First-principles data

Mg$_{2}$SnSiAs$_{4}$ (I-42m) was studied in r²SCAN, where its mean atomic volume equals 25 Å^3/atom.
SO2Cl2 (Fdd2) (at 4 GPa) was studied in HSE06+D3, where its mean atomic volume equals 18 Å^3/atom.